vdW-DF2 predicts that Ti₂YN₃ in P3̄m1 (in the unit cell of YHf₂N₃) has a density of states within about 0.2 eV of the Fermi level of 0.450 states/eV per atom. r2SCAN predicts that ZnCuYMg in F4̄3m (remark: without LO-TO splitting) has a top optical phonon of 232 cm⁻¹. Experimentally, unstrained TiSi2 (C49, Cmcm) has a band gap of 0 eV (metallic, no gap). HISS gives C49 TiSi2 in Cmcm (+2% biaxial strain in the (100) plane) a calculated band gap of 0.00 eV. HSE03 predicts that BAl₂P₃ in Immm has a lowest optical phonon at the zone centre (negative if imaginary) of -534.0 cm⁻¹. SOGGA11 predicts that IrPTe in P2₁3 has a calculated band gap of 0.62 eV. LAK gives GaV in Cmmm a volume of 14.3 Å³ per atom. PBEsol+DMFT predicts that Fe5SiAs in P4/mmm (-1% biaxial strain in the (001) plane) has a calculated band gap of 0.00 eV. PBEsol predicts that elpasolite CuKCs₂F₆ (ε_biax = -1.6% in the (111) plane) has a net moment of 0.20 μB per atom. PBEsol predicts that magnesium selenide in R3m (uniaxial strain ε = +3% along [11̄00]) has an energy relative to the unstrained cell of 3.080 meV/atom and a uniaxial stress, positive in tension of 1.299 GPa. PBEsol gives PbAlO₃ in P3̄1m (uniaxial strain ε = -1% along [112̄0]) a volume of 14.9 Å³ per atom. r2SCAN gives NiPd₂Ta in P4/mmm (ε_biax = -2.4% in the (001) plane) a lowest optical phonon at the zone centre (negative if imaginary) of 108.1 cm⁻¹. r2SCAN predicts that AlZnNi₃Ca in P2/m (uniaxial strain ε = -0.5% along [100]) (remark: without LO-TO splitting) has a top optical phonon of 367 cm⁻¹.